Simulation summary

crystal	symmetry	system	method	remark	result
SnTe₈Zr₃	P6₃mc	neutral zirconium vacancy, 24-site supercell	HSE06	-	electronic density of states near the Fermi level (within about 0.4 eV) 0.283 states/eV per atom
B33 HfPt	Cmcm	-	optB88-vdW	-	electronic density of states near the Fermi level (within about 0.4 eV) 0.488 states/eV per atom
Al₂Si₂Yb (112̄0)	P3̄m1	8.3-Å-thick slab	r²SCAN	-	electron work function 3.7 eV
GaNiV	I4mm	-	HSE06	-	calculated bandgap energy 0.0 eV
Mg2Ge	P31m	neutral Ge vacancy (site 2 of 2), 27-atom cell, Ge-rich	GGA-PBEsol	-	energy of formation 1.6 eV
PaO2	Fm-3m	(110) surface, 9.5 Å film	MS-PBEl	-	calculated bandgap energy 0.0 eV
Ag₇Au₂Ga₂ (0 1 0)	C2/m	12.0-Å-thick slab	r²SCAN	-	nearest-neighbor distance averaged over all atoms 2.644 angstrom; film thickness measured between the outermost atomic centers 11.45 angstrom; shortest interatomic contact 2.525 angstrom
AlGa₆N₇	I4̄m2	-	r²SCAN	-	heat of formation -0.8 eV atom⁻¹
Ag₄CdGe₂S₇	Cc	chlorine dopant on a sulfur site (site 6 of 7), 1 out of 14	r²SCAN	-	energy of substitution 0.2 eV
Ag₃Sr₅	Fmmm	barium dopant on a strontium site (4-fold site), 1 out of 20	HSE06	-	energy of substitution 0.1 eV
Co₃Cu	-	(11-20) film, slab thickness ca. 7 Å, Miller indices {110} in the underlying cubic lattice, Ag substitution at the outermost Cu positions	AM05	-	magnetic moment per atom 1.2 μB/atom
CdCu₂SSe₃Si	Cm	-	HSE06	-	calculated lowest direct bandgap 1.752 eV
As₃Pd₄Sr₂	C2	neutral boron interstitial, 36-site supercell	HSEsol	doubtful	electronic density of states near the Fermi level (within about 0.4 eV) 0.261 states/eV per atom
Pd₃V₂ (1 1 0)	I4/mmm	7.6-Å-thick slab	MEAM (force field)	-	surface energy 2.3 J/m2
Hf2SnS4Se2	P3m1	P substituting for S (site 4 of 4), 1 in 16	MGGAC	doubtful: the moment doesn't fit the electron count, so bands are partly filled on this k-mesh	total magnetization of the cell 0.750 μ_B; largest atomic spin magnetic moment 0.183 μ_B
RhSn₂	I4/mcm	-	N12	-	electronic density of states near the Fermi level (within about 0.4 eV) 0.384 states/eV per atom
AgPbI3	Cmc21	sheet, 1 layer	r2SCAN+D3(BJ)	-	energy of cleavage 0.2 J/m2
SnZnGe2O6	R3	-	r²SCAN	-	a 5.235 angstrom; lattice parameter c 13.27 angstrom
CuSn₂Sr	Cmcm	-	HSEsol	-	electronic density of states near the Fermi level (within about 0.2 eV) 0.266 states/eV per atom
LaSiZn₃ (1 0 0)	I4mm	8.3-Å-thick slab	r²SCAN	-	nearest-neighbor distance averaged over all atoms 2.619 angstrom; film thickness measured between the outermost atomic centers 6.459 angstrom; shortest interatomic contact 2.415 angstrom
Al₃Au₄GeSr₂	P4̄m2	gallium dopant on a germanium site, 1 out of 4	r2SCAN+SOC	-	electronic density of states near the Fermi level (within about 0.4 eV) 0.393 states/eV per atom
ordered Ta₀.₅Nb₀.₅N (1 0 0)	Imm2	8.7-Å-thick slab	GGA-PBEsol	doubtful	electron work function 4.8 eV
iridium trioxide	R3̄c	neutral iridium vacancy, O-rich limit, 32-atom supercell	LDA	doubtful: it includes the strain energy of another functional's geometry	energy of formation 3.6 eV
CuF₆NiSr (1 0 0)	C2	8.1-Å-thick slab	HISS	-	calculated bandgap energy 5.6 eV